Compound	Space group	Case	Theory	Remark	Result	measured
orthorhombic InS	-	-	HSEsol	-	calculated electronic band gap 2.0 eV	band gap = 2.07 eV (β, orthorhombic, indirect)
AgCu2SbTe4	I-42m	-	r2SCAN	-	volume 30 Å^3/atom	-
YCu4Si2(010) surface	Cmmm	-	r2SCAN	on (010)	dissociative adsorption barrier of gas-phase H2 (r2SCAN) 0 eV	-
La4Sb3S	R-3m	-	r2SCAN	-	K_0 60 GPa	-
Hf3Si	P42/n	compare: mixture	PBEsol	-	volume calculated with the PBEsol functional 19.30 Å^3/atom; energy of formation ΔE_f (GGA-PBEsol) -0.558 eV atom⁻¹	-
Th4Pd15Zn	P4/mmm	-	r2SCAN	-	theoretical density 12.17 g/cm3; energy above the convex hull of competing phases 2 meV atom⁻¹; cohesive energy (E_coh) 5.18 eV atom⁻¹; electronic DOS g(E_F) 0.14 per eV per atom	-
LiInP2Se6	C2	-	HSE06+D3	-	calculated electronic band gap 2.1 eV	-
Ag8In8Te7Se8S	C2	-	HSEsol	-	E_form -0.4 eV atom⁻¹	-
orthorhombic inverse perovskite Ca3GeO	Pnma	substitutional scandium on the calcium site	the study of a defect (r2SCAN, against HSE06's band edges)	-	ΔH_f of the defect at E_F = E_VBM + E_g/2 in its most favorable growth limit 0.55 eV; ΔH_f of the defect at E_F = E_VBM + E_g/2 on its energetically preferred site, in its most favorable growth limit 0.51 eV	-
FeB-type HfSi(210) surface	-	sites: 1	RPA, on RPBE's structures	-	hydrogen adsorption energy in the random phase approximation -0.10 eV	-
fcc Ba	-	-	rev-vdW-DF2	-	K_0 9 GPa	Ba (bcc, Im-3m): bulk modulus = 9.6 GPa
VSe5(001) surface	P-1	-	r2SCAN+rVV10	-	specific surface energy 0.2 J/m²	-
GaSnS3(11-22) surface	P-31m	-	r2SCAN+rVV10	perhaps lowered by a distortion	specific surface energy 0.3 J/m²	-
Al5O6(BO3)	Cmc21	(100) surface	r2SCAN	-	semilocal ionisation potential IP = E_vac − E_V 7.92 eV; electron affinity χ from a semilocal functional 2.29 eV	-
Mn3FeAl4	P4/mmm	-	r2SCAN	-	theoretical density 5.01 g/cm3; energy above the convex hull of competing phases 14 meV atom⁻¹; cohesive energy (E_coh) 3.88 eV atom⁻¹; electronic DOS g(E_F) 0.49 per eV per atom	-
ZrPt2In7(118) surface	I4/mmm	-	r2SCAN	-	work function 4.2 eV	-
Sc6Pt5Ag(323) surface	Immm	-	r2SCAN	-	specific surface energy 1.4 J/m²	-
BiAsS3(101) surface	Pna21	-	r2SCAN	perhaps lowered by a distortion	specific surface energy 0.3 J/m²	-
Cu8BeAl7O16	R-3m	-	B3LYP	the magnetic order is undecided	max. atomic moment 0.15 Bohr magnetons; volume magnetization μ_0M 0.04 T	-
LuTi7V16O32	I-42m	-	r2SCAN+U	-	E_form -2.7 eV atom⁻¹	-
BaBi2O6	P-31m	-	DD-RSH-CAM with spin-orbit coupling	-	calculated DD-RSH-CAM E_g(min. direct) − E_g(fundamental) 0.01 eV	-
Tb4Zn5Ge6	Cmc21	-	r2SCAN	-	theoretical density 7.61 g/cm3; energy above the convex hull of competing phases 97 meV atom⁻¹; electronic DOS g(E_F) 0.23 per eV per atom	-
scheelite-type YVO4	-	-	r2SCAN+rVV10	-	E_form -3.3 eV atom⁻¹	-
Zn2GaO2N	Cmc21	sodium at an interstitial site	a hydrogen-like model (on r2SCAN's band mass)	a hydrogen-like estimate	E_C − E_D 0.03 eV; ionisation energy of the defect's deepest level with respect to the closer band edge 0.03 eV	-
LiMgPdSb	F-43m	compare: mixture	RPBE	-	volume calculated with the RPBE functional 18.18 Å^3/atom; formation energy computed using the RPBE functional -0.554 eV atom⁻¹	-
AgZn2AlTe4	I-42m	-	the study of doping limits (r2SCAN, against HSE06's band edges)	-	E_CBM − E_pin for n-type doping 0.778 eV; p-type pinning energy relative to the VBM 0.24 eV	-
Rh2CdSi(103) surface	P4/mmm	-	r2SCAN	-	work function 4.5 eV	-
NbIrMoS7(40-1) surface	C2/m	-	r2SCAN+D4	-	specific surface energy 0.3 J/m²	-
Ba2InGaO5	Imma	-	HSE06 with spin-orbit coupling where it matters, over all directions	-	conduction-band effective mass 0.29 m0	-
defect chalcopyrite ZnGa2S4	-	-	an optimally tuned hybrid (PBE-based, with a spin-orbit correction)	-	calculated band gap indirectness (E_dir − E_g) from the optimally tuned hybrid 0.00 eV	-
Mg2SnSiP4	I-4	-	r2SCAN	-	theoretical density 2.89 g/cm3; energy above the convex hull of competing phases 4 meV atom⁻¹; cohesive energy (E_coh) 3.58 eV atom⁻¹	-
Ti3ReRh2	P4/mmm	-	r2SCAN	-	modulus of rigidity 83 GPa; Young's modulus 220 GPa	-